| formula | symmetry | system | functional | remark | surface energy [J/m²] |
|---|---|---|---|---|---|
| hafnium niobium chromium nitride (HfNbCrN<sub>3</sub>) | P3m1, #156 | (11-20) surface, 7.9 Å thick layer | r²SCAN | doubtful: it includes the strain energy of another functional's geometry | 2.57 |